Calculated properties

Task: estimate the r²SCAN result for Hf on Si's site next to interstitial Li in α-quartz SiO2 (P3221) (remark: the host may rearrange around Hf_Si–Li_i(-1); the host may rearrange around Li_i(-1)).
Answer: binding energy (positive if they attract) (Hf_Si(0) + Li_i(-1) → Hf_Si–Li_i(-1)) 1.18 eV

Q: What does r²SCAN give for Ga replacing Zr complexed with Nb replacing Zr (Ga_{Zr}–Nb_{Zr}) in monoclinic zirconia (P2₁/c, No. 14)?
A: The binding energy (positive if they attract) (Ga_Zr(-1) + Nb_Zr(+1) → Ga_Zr–Nb_Zr(0)) is 0.37 eV, the binding energy (positive if they attract) (Ga_Zr(-1) + Nb_Zr(0) → Ga_Zr–Nb_Zr(-1)) is 0.10 eV and the binding energy (positive if they attract) (Ga_Zr(-1) + Nb_Zr(-1) → Ga_Zr–Nb_Zr(-2)) is -0.08 eV.

Q: What does HSE give for Sc replacing Hf complexed with Y replacing Hf (Sc_{Hf}–Y_{Hf}) in o-hafnium oxide (Pca2₁, No. 29)?
A: The binding energy (positive if they attract) (Sc_Hf(-1) + Y_Hf(-1) → Sc_Hf–Y_Hf(-2)) is -0.13 eV.

Task: estimate the r²SCAN result for P replacing Ge complexed with Sb replacing Si (P_{Ge}–Sb_{Si}) in zinc-blende SiGe (F4̄3m, No. 216) (atomically ordered alloy) (remark: P_Ge–Sb_Si(+2) can rearrange into a lower defect).
Answer: binding energy (positive if they attract) (P_Ge(+1) + Sb_Si(+1) → P_Ge–Sb_Si(+2)) -0.51 eV

Task: estimate the r²SCAN result for a Bi substitutional complexed with a Ga substitutional (Bi_{Si}–Ga_{Si}) in diamond cubic silicon.
Answer: binding energy (positive if they attract) (Bi_Si(+1) + Ga_Si(-1) → Bi_Si–Ga_Si(0)) 0.65 eV

Q: What does r²SCAN give for Na on Cu's site next to a vacancy of O in Cu2O (Pn-3m)?
A: The binding energy (positive if they attract) (Na_Cu(0) + v_O(0) → Na_Cu–v_O(0)) is -0.37 eV.

Task: estimate the PBE0 result for Al replacing Si complexed with a N vacancy (Al_{Si}–V_{N}) in β-silicon nitride.
Answer: binding energy (positive if they attract) (Al_Si(-1) + v_N(+3) → Al_Si–v_N(+2)) 2.25 eV, binding energy (positive if they attract) (Al_Si(-1) + v_N(+1) → Al_Si–v_N(0)) 1.46 eV, binding energy (positive if they attract) (Al_Si(-1) + v_N(0) → Al_Si–v_N(-1)) 0.73 eV and binding energy (positive if they attract) (Al_Si(-1) + v_N(-1) → Al_Si–v_N(-2)) -0.19 eV

Q: What does PBE0 give for Al replacing Zr complexed with Si replacing Hf (Al_{Zr}–Si_{Hf}) in HZO (Pc, No. 7) (atomically ordered alloy) (remark: some electrons of Al_Zr–Si_Hf(-3) may be the host's own; some electrons of Si_Hf(-2) may be the host's own)?
A: The binding energy (positive if they attract) (Al_Zr(-1) + Si_Hf(-2) → Al_Zr–Si_Hf(-3)) is -0.05 eV.

Task: estimate the HSE result for P replacing C complexed with Ti replacing Si (P_{C}–Ti_{Si}) in 4H-silicon carbide (P6₃mc, No. 186).
Answer: binding energy (positive if they attract) (P_C(+1) + Ti_Si(0) → P_C–Ti_Si(+1)) 0.48 eV and binding energy (positive if they attract) (P_C(+1) + Ti_Si(-1) → P_C–Ti_Si(0)) 1.15 eV

Task: estimate the PBE0 result for Si on Al's site next to Si on Al's site in α-Al2O3 (R-3c).
Answer: binding energy (positive if they attract) (Si_Al(+1) + Si_Al(+1) → Si_Al–Si_Al(+2)) -0.44 eV and binding energy (positive if they attract) (Si_Al(-1) + Si_Al(-1) → Si_Al–Si_Al(-2)) 2.04 eV

Task: estimate the r²SCAN result for F replacing O complexed with a Ge vacancy (F_{O}–V_{Ge}) in rutile germanium dioxide (P4₂/mnm, No. 136) (remark: F_O–v_Ge can rearrange into a lower defect; v_Ge can rearrange into a lower defect).
Answer: binding energy (positive if they attract) (F_O(+1) + v_Ge(-3) → F_O–v_Ge(-2)) 2.37 eV

Task: estimate the PBE0 result for an Al vacancy complexed with the H interstitial (V_{Al}–Hᵢ) in rhombohedral lanthanum aluminate (R3̄c, No. 167) (remark: the host may rearrange around v_Al–H_i(+2); the host may rearrange around v_Al(+1)).
Answer: binding energy (positive if they attract) (v_Al(+1) + H_i(+1) → v_Al–H_i(+2)) 1.80 eV

Q: What does HSE give for Al replacing Zn complexed with Sn replacing In (Al_{Zn}–Sn_{In}) in IGZO (P2/m, No. 10) (atomically ordered alloy)?
A: The binding energy (positive if they attract) (Fermi level at the valence band's top) is -0.32 eV, the binding energy (positive if they attract) (Fermi level at mid-gap) is -0.32 eV, the binding energy (positive if they attract) (Fermi level at the conduction band's bottom) is -0.32 eV and the binding energy (positive if they attract) (between neutral defects) is -0.32 eV.

Task: estimate the HSE result for F replacing O complexed with a Sc vacancy (F_{O}–V_{Sc}) in cubic scandium oxide.
Answer: binding energy (positive if they attract) (Fermi level at mid-gap) 1.37 eV, binding energy (positive if they attract) (Fermi level at the conduction band's bottom) 0.64 eV and binding energy (positive if they attract) (between neutral defects) 4.30 eV

Q: What does PBE0 give for F replacing O complexed with Sc replacing Mg (F_{O}–Sc_{Mg}) in periclase (magnesium oxide)?
A: The binding energy (positive if they attract) (F_O(+1) + Sc_Mg(+1) → F_O–Sc_Mg(+2)) is -0.72 eV and the binding energy (positive if they attract) (F_O(+1) + Sc_Mg(0) → F_O–Sc_Mg(+1)) is 0.02 eV.

Task: estimate the r²SCAN result for a S substitutional complexed with the H interstitial (S_{Ge}–Hᵢ) in diamond-cubic germanium.
Answer: binding energy (positive if they attract) (S_Ge(0) + H_i(+1) → S_Ge–H_i(+1)) 1.65 eV

Q: What does HSE give for N on P's site next to Te on P's site in zinc-blende GaP (F-43m) (remark: the host may rearrange around N_P–Te_P(-1))?
A: The binding energy (positive if they attract) (N_P(0) + Te_P(+1) + 2 e⁻ → N_P–Te_P(-1)) is 0.76 eV.

Task: estimate the HSE result for Ga replacing Zn complexed with In replacing Zn (Ga_{Zn}–In_{Zn}) in wurtzite zinc oxide (P6₃mc, No. 186).
Answer: binding energy (positive if they attract) (Ga_Zn(+1) + In_Zn(+1) → Ga_Zn–In_Zn(+2)) -0.49 eV

Task: estimate the HSE result for F replacing O complexed with Si replacing Ga (F_{O}–Si_{Ga}) in β-gallium oxide (C2/m, No. 12).
Answer: binding energy (positive if they attract) (F_O(+1) + Si_Ga(+1) → F_O–Si_Ga(+2)) -0.72 eV

Q: What does r²SCAN give for F replacing O complexed with a N vacancy (F_{O}–V_{N}) in disilicon dinitride oxide (Cmc2₁, No. 36) (remark: F_O–v_N can rearrange into a lower defect; v_N can rearrange into a lower defect)?
A: The binding energy (positive if they attract) (F_O(+1) + v_N(+1) → F_O–v_N(+2)) is -0.60 eV and the binding energy (positive if they attract) (F_O(-1) + v_N(-1) → F_O–v_N(-2)) is 0.05 eV.

Task: estimate the HSE result for C on N's site next to Si on B's site in BN (F-43m).
Answer: binding energy (positive if they attract) (C_N(0) + Si_B(+1) → C_N–Si_B(+1)) 0.07 eV and binding energy (positive if they attract) (C_N(-1) + Si_B(+1) → C_N–Si_B(0)) 1.04 eV

Q: What does HSE give for In replacing Sn complexed with a Sn vacancy (In_{Sn}–V_{Sn}) in alpha-tin monoxide?
A: The binding energy (positive if they attract) (In_Sn(-1) + v_Sn(-2) + 2 h⁺ → In_Sn–v_Sn(-1)) is 0.27 eV and the binding energy (positive if they attract) (In_Sn(-1) + v_Sn(-2) → In_Sn–v_Sn(-3)) is -0.29 eV.

Q: What does r²SCAN give for N replacing Te complexed with the H interstitial (N_{Te}–Hᵢ) in zinc telluride (F4̄3m, No. 216)?
A: The binding energy (positive if they attract) (N_Te(-1) + H_i(+1) → N_Te–H_i(0)) is 2.17 eV.

Q: What does PBE0 give for C on O's site next to W on In's site in bixbyite In2O3 (Ia-3) (remark: C_O–W_In(+5) has rearranged away from the named sites; the host may rearrange around C_O–W_In(+5); C_O–W_In(+5) may not be converged; a level of C_O–W_In may be missing)?
A: The binding energy (positive if they attract) (C_O(+2) + W_In(+3) → C_O–W_In(+5)) is -1.59 eV.

Task: estimate the HSE result for Al on Si's site next to N on O's site in ZrSiO4 (I41/amd) (remark: the host may rearrange around N_O(+4)).
Answer: binding energy (positive if they attract) (Al_Si(-1) + N_O(+4) → Al_Si–N_O(+3)) 3.82 eV

Task: estimate the r²SCAN result for Ag replacing Zn complexed with a S vacancy (Ag_{Zn}–V_{S}) in zinc-blende ZnS.
Answer: binding energy (positive if they attract) (Ag_Zn(-1) + v_S(+2) → Ag_Zn–v_S(+1)) 1.26 eV and binding energy (positive if they attract) (Ag_Zn(-1) + v_S(0) → Ag_Zn–v_S(-1)) 1.56 eV

Task: estimate the HSE result for Y replacing Ti complexed with Y replacing Ti (Y_{Ti}–Y_{Ti}) in anatase titanium dioxide (I4₁/amd, No. 141).
Answer: binding energy (positive if they attract) (Y_Ti(0) + Y_Ti(0) → Y_Ti–Y_Ti(0)) 0.20 eV, binding energy (positive if they attract) (Y_Ti(-1) + Y_Ti(0) → Y_Ti–Y_Ti(-1)) 0.05 eV and binding energy (positive if they attract) (Y_Ti(-1) + Y_Ti(-1) → Y_Ti–Y_Ti(-2)) -0.11 eV

Task: estimate the HSE result for Y replacing Ca complexed with Y replacing Ca (Y_{Ca}–Y_{Ca}) in α-calcium fluoride.
Answer: binding energy (positive if they attract) (Fermi level at the host's own trapped hole's level) -0.50 eV and binding energy (positive if they attract) (Fermi level at mid-gap) -0.50 eV

Task: estimate the HSE result for Fe replacing Ga complexed with P replacing N (Fe_{Ga}–P_{N}) in wurtzite gallium nitride (P6₃mc, No. 186).
Answer: binding energy (positive if they attract) (Fe_Ga(0) + P_N(+1) → Fe_Ga–P_N(+1)) 0.89 eV, binding energy (positive if they attract) (Fe_Ga(0) + P_N(0) → Fe_Ga–P_N(0)) 0.13 eV and binding energy (positive if they attract) (Fe_Ga(-1) + P_N(0) → Fe_Ga–P_N(-1)) 0.27 eV

Q: What does PBE0 give for B on Be's site next to F on O's site in wurtzite BeO (P63mc) (remark: B_Be–F_O can rearrange into a lower defect)?
A: The binding energy (positive if they attract) (B_Be(+1) + F_O(+1) → B_Be–F_O(+2)) is -0.98 eV, the binding energy (positive if they attract) (B_Be(-1) + F_O(+1) → B_Be–F_O(0)) is 1.77 eV, the binding energy (positive if they attract) (B_Be(-1) + F_O(0) → B_Be–F_O(-1)) is 2.33 eV and the binding energy (positive if they attract) (B_Be(-1) + F_O(-1) → B_Be–F_O(-2)) is 2.00 eV.

Q: What does HSE give for C replacing P complexed with S replacing P (C_{P}–S_{P}) in ZB indium phosphide?
A: The binding energy (positive if they attract) (C_P(-1) + S_P(+1) → C_P–S_P(0)) is 0.31 eV.